| formula | system | functional | remark | result |
|---|---|---|---|---|
| hydroxylated anatase TiO2(001), with 4.7 terminal OH per nm² | etch step HBr(g) → Br (on 1 Ti) + H (on 1 O) (HBr splitting its H-Br bond, starting over Ti and O), 1.28 nm² cell | transition-state theory on ωB97M-V//r²SCAN+rVV10 | not checked against measurements | log10 r (r in s⁻¹ per free site) from the gas phase at 1 Torr, 25 °C 2.3; log10 r (r in s⁻¹ per free site) from the gas phase at 1 Torr, 250 °C 2.5; log10 r (r in s⁻¹ per free site) from the gas phase at 1 Torr, 600 °C 2.8; log10(k/s⁻¹) from the adsorbed state at 25 °C 7.7; log10(k/s⁻¹) from the adsorbed state at 250 °C 9.6; log10(k/s⁻¹) from the adsorbed state at 600 °C 10.6 |
| 2×1-reconstructed Si₀.₅Ge₀.₅(100) surface, one H per dimer atom | etch step (*Ge)2(*SiH)GeH + HCl(g) → (*Ge)2GeHCl + *SiH2 (HCl breaking the Ge-Si dimer bond), 1.22 nm² cell | transition-state theory on RPBE//r²SCAN+rVV10 | r2SCAN+rVV10 missed its lab check on barriers; one random arrangement of the alloy | log10 r (r in s⁻¹ per free site) from the gas phase at 1 Torr, 25 °C -22.2; log10 r (r in s⁻¹ per free site) from the gas phase at 1 Torr, 250 °C -11.3; log10 r (r in s⁻¹ per free site) from the gas phase at 1 Torr, 600 °C -5.4 |
| a-SiO₂ surface at a coverage of 4.1 F nm⁻² | etch step (*O)SiF3 + ClF3(g) → *OClF2 + SiF4(g) (ClF3 breaking the last Si-O back bond; once the site has reacted with 1 HF), at the Si that starts bonded to F at 1.56, F at 1.57, F at 1.57 and O at 1.61 Å, whose 1.61 Å bond breaks, 1.45 nm² cell | transition-state theory on HSE06-D3(BJ)//r²SCAN+rVV10 | r2SCAN+rVV10 missed its lab check on barriers; a lower path may exist; one patch of a glass that a learned potential made; one site of one small amorphous model; the surface is metastable, as it has a lower form | log₁₀ of the barrier-crossing rate (s⁻¹ per free site) from the gas phase at 25 °C and 1 Torr -8.5; log₁₀ of the barrier-crossing rate (s⁻¹ per free site) from the gas phase at 250 °C and 1 Torr -4.8; log₁₀ of the barrier-crossing rate (s⁻¹ per free site) from the gas phase at 600 °C and 1 Torr -2.7; log10(k/s⁻¹) for barrier crossing from the adsorbed state at 25 °C 0.6; log10(k/s⁻¹) for barrier crossing from the adsorbed state at 250 °C 5.0 |
| OH-terminated 4H-SiC(0001) (one OH per surface Si atom) | etch step (*C)3Si(OH) + HBr(g) → (*C)2SiBr(OH) + *CH (HBr breaking the Si-C back bond), 0.98 nm² cell | transition-state theory on HSE06-D3(BJ)//r²SCAN+rVV10 | r2SCAN+rVV10 missed its lab check on barriers; on the hexagonally stacked one of this polytype's two terraces | log₁₀ of the barrier-crossing rate (s⁻¹ per free site) from the gas phase at 25 °C and 1 Torr -57.9; log₁₀ of the barrier-crossing rate (s⁻¹ per free site) from the gas phase at 250 °C and 1 Torr -32.2; log₁₀ of the barrier-crossing rate (s⁻¹ per free site) from the gas phase at 600 °C and 1 Torr -18.5; log10(k/s⁻¹) for barrier crossing from the adsorbed state at 25 °C -53.0; log10(k/s⁻¹) for barrier crossing from the adsorbed state at 250 °C -25.3; log10(k/s⁻¹) for barrier crossing from the adsorbed state at 600 °C -10.5 |
| clean AlN(000-1)-(2×2) surface with Al adatoms | reaction SiH4(g) → SiH3* + H* (dissociative adsorption; SiH3 goes to the Al adatom and H to the N rest atom) at an adatom and the nearest rest atom (bare Al and bare N), 1.00 nm² cell | transition-state theory on rev-vdW-DF2//r²SCAN+rVV10 | r2SCAN+rVV10 missed its lab check on barriers; a lower path may exist | log10 r (r in s⁻¹ per free site), from the gas phase at 1 Torr and 1600 °C 4.6 |
| ZnF₂(110) | ligand transfer F* + SiCl2(CH3)2 → Cl* + SiFCl(CH3)2, which hands Cl to a top Zn atom (originally bonded to 5 F), 1.65 nm² cell | transition-state theory on rev-vdW-DF2//r²SCAN+rVV10 | r2SCAN+rVV10 missed its lab check on barriers | log10 r (r in s⁻¹ per free site) from the gas phase at 1 Torr, 150 °C 0.5; log10 r (r in s⁻¹ per free site) from the gas phase at 1 Torr, 250 °C 0.4; log10 r (r in s⁻¹ per free site) from the gas phase at 1 Torr, 350 °C 0.4; log10(k/s⁻¹) from the adsorbed state at 150 °C 2.3; log10(k/s⁻¹) from the adsorbed state at 250 °C 4.2; log10(k/s⁻¹) from the adsorbed state at 350 °C 5.4 |
| InP (001) (2x4 mixed-dimer reconstruction, otherwise clean) | reaction H2(g) + CH3* → H* + CH4(g) (exchange with a surface group; the molecule's H atom bonds to the surface group's C atom, and the rest of the molecule stays on the surface) at a surface In atom, a neighbouring P bears H, 2.77 nm² cell | transition-state theory on r²SCAN+rVV10 | not checked against measurements | log10 r (r in s⁻¹ per free site), from the gas phase at 1 Torr and 400 °C -9.2; log10 r (r in s⁻¹ per free site), from the gas phase at 1 Torr and 550 °C -6.8; log10 r (r in s⁻¹ per free site), from the gas phase at 1 Torr and 700 °C -5.1 |
| hydrogen-passivated silicon (001) 2×1 surface with one buried P atom just under the reaction site | reaction Ge2H6(g) + H* → GeH3* + GeH4(g) (exchange with a surface group; the two bonds swap partners) at a surface Si atom, 2.36 nm² cell | transition-state theory on RPBE//r²SCAN+rVV10 | not checked against measurements; a lower path may exist; its electronic state is in doubt | log10 r (r in s⁻¹ per free site), from the gas phase at 1 Torr and 400 °C -13.1; log10 r (r in s⁻¹ per free site), from the gas phase at 1 Torr and 600 °C -9.3; log10 r (r in s⁻¹ per free site), from the gas phase at 1 Torr and 800 °C -6.8; log10 r (r in s⁻¹ per free site), from the gas phase at 1 Torr and 1000 °C -5.1 |
| F-Si(100) surface (2×1, 1 F on each dimer atom) | etch step (*Si)2(*SiF)SiF + HF(g) → (*Si)(*SiF)SiF2 + *SiH (HF breaking the Si-Si back bond; biaxially strained by -2%), 1.14 nm² cell | transition-state theory on rev-vdW-DF2//r²SCAN+rVV10 | r2SCAN+rVV10 missed its lab check on barriers | log₁₀ of the barrier-crossing rate (s⁻¹ per free site) from the gas phase at 25 °C and 1 Torr -15.9; log₁₀ of the barrier-crossing rate (s⁻¹ per free site) from the gas phase at 250 °C and 1 Torr -7.9; log₁₀ of the barrier-crossing rate (s⁻¹ per free site) from the gas phase at 600 °C and 1 Torr -3.5; log10(k/s⁻¹) for barrier crossing from the adsorbed state at 25 °C -11.3; log10(k/s⁻¹) for barrier crossing from the adsorbed state at 250 °C -1.2; log10(k/s⁻¹) for barrier crossing from the adsorbed state at 600 °C 4.2 |
| β-Si3N4(0001) with 6.0 NH2 and 6.0 NH per nm² | reaction N-WF5* + NH3 → N-WF4(NH2)* + HF (co-reactant's ligand exchange; following N-H* + WF6 → N-WF5* + HF; the grafted W is bonded to one N of the surface; one surface proton has also moved), 1.50 nm² cell | transition-state theory on r²SCAN+rVV10 | this method missed its lab check on barriers; the products lie above the transition state | log10 r (r in s⁻¹ per free site), from the gas phase at 1 Torr and 100 °C -4.5; log10 r (r in s⁻¹ per free site), from the gas phase at 1 Torr and 200 °C -3.4; log10 r (r in s⁻¹ per free site), from the gas phase at 1 Torr and 300 °C -2.7; log10 r (r in s⁻¹ per free site), from the gas phase at 1 Torr and 400 °C -2.2; log10(k/s⁻¹) from the adsorbed state at 100 °C 0.0; log10(k/s⁻¹) from the adsorbed state at 200 °C 2.2 |
| Cl-covered Ge(111) | reaction H(g) + Cl* → HCl(g) (abstraction by a radical) at a surface Ge atom, 1.25 nm² cell | transition-state theory on RPBE//r²SCAN+rVV10 | r2SCAN+rVV10 missed its lab check on barriers | log10 r (r in s⁻¹ per free site), from the gas phase at 1 Torr and 300 °C 5.1; log10 r (r in s⁻¹ per free site), from the gas phase at 1 Torr and 400 °C 5.3; log10 r (r in s⁻¹ per free site), from the gas phase at 1 Torr and 500 °C 5.4 |
| Si(001)-2×1 with H background coverage around the reaction site and one Ga surface atom at the nearest like site not bonded to that site | reaction SiH2Cl2(g) → SiH2Cl* + Cl* (dissociative adsorption) at the two atoms of one dimer (bare Si and bare Si), no H on Ga, 2.36 nm² cell | transition-state theory on r²SCAN+rVV10 | this method missed its lab check on barriers | log10 r (r in s⁻¹ per free site), from the gas phase at 1 Torr and 400 °C 3.4; log10 r (r in s⁻¹ per free site), from the gas phase at 1 Torr and 600 °C 2.9; log10 r (r in s⁻¹ per free site), from the gas phase at 1 Torr and 800 °C 2.7; log10 r (r in s⁻¹ per free site), from the gas phase at 1 Torr and 1000 °C 2.6; log10(k/s⁻¹) from the adsorbed state at 400 °C 10.9; log10(k/s⁻¹) from the adsorbed state at 600 °C 11.1 |
| H-covered diamond(111) | reaction H(g) + H* → H2(g) (abstraction by a radical) at a surface C atom, 0.88 nm² cell | transition-state theory on HSE06-D3(BJ)//r²SCAN+rVV10 with a ωB97M-V cluster correction | r2SCAN+rVV10 missed its lab check on barriers | log10 r (r in s⁻¹ per free site), from the gas phase at 1 Torr and 700 °C 4.3; log10 r (r in s⁻¹ per free site), from the gas phase at 1 Torr and 900 °C 4.6; log10 r (r in s⁻¹ per free site), from the gas phase at 1 Torr and 1100 °C 4.7 |
| clean germanium (001) surface with a 2×1 reconstruction | reaction SiH2Cl2(g) → SiHCl2* + H* (dissociative adsorption; SiHCl2 goes to the Sn atom and H to the Ge atom) at neighbouring atoms of two dimers in one row (bare Ge and bare Sn), 2.56 nm² cell | transition-state theory on HSE06-D3(BJ)//r²SCAN+rVV10 | r2SCAN+rVV10 missed its lab check on barriers | log10 r (r in s⁻¹ per free site), from the gas phase at 1 Torr and 300 °C -0.2; log10 r (r in s⁻¹ per free site), from the gas phase at 1 Torr and 400 °C 0.0; log10 r (r in s⁻¹ per free site), from the gas phase at 1 Torr and 500 °C 0.2; log10(k/s⁻¹) from the adsorbed state at 300 °C 6.0; log10(k/s⁻¹) from the adsorbed state at 400 °C 6.8; log10(k/s⁻¹) from the adsorbed state at 500 °C 7.4 |
| otherwise H-covered Si0.75Ge0.25(001)-2×1 | reaction Si2H6(g) → SiH3* + SiH3* (dissociative adsorption) at the two atoms of one dimer (bare Si and bare Si), 2.41 nm² cell | transition-state theory on HSE06-D3(BJ)//r²SCAN+rVV10 with a CCSD(T) cluster correction | r2SCAN+rVV10 missed its lab check on barriers; one random arrangement of the alloy | log10 r (r in s⁻¹ per free site), from the gas phase at 1 Torr and 400 °C 0.6; log10 r (r in s⁻¹ per free site), from the gas phase at 1 Torr and 600 °C 0.9; log10 r (r in s⁻¹ per free site), from the gas phase at 1 Torr and 800 °C 1.1; log10 r (r in s⁻¹ per free site), from the gas phase at 1 Torr and 1000 °C 1.3; log10(k/s⁻¹) from the adsorbed state at 400 °C 8.7; log10(k/s⁻¹) from the adsorbed state at 600 °C 9.5 |
| δ-ZnCl2(100) | ligand transfer Cl* + HCOOH → HCOO* + HCl, which hands HCOO to a top Zn atom (originally bonded to 4 Cl), 1.82 nm² cell | transition-state theory on ωB97M-V//r²SCAN+rVV10 | r2SCAN+rVV10 missed its lab check on barriers; a lower path may exist | log10 r (r in s⁻¹ per free site) from the gas phase at 1 Torr, 150 °C -7.0; log10 r (r in s⁻¹ per free site) from the gas phase at 1 Torr, 250 °C -5.4; log10 r (r in s⁻¹ per free site) from the gas phase at 1 Torr, 350 °C -4.3; log10(k/s⁻¹) from the adsorbed state at 150 °C -0.5; log10(k/s⁻¹) from the adsorbed state at 250 °C 1.9; log10(k/s⁻¹) from the adsorbed state at 350 °C 3.6 |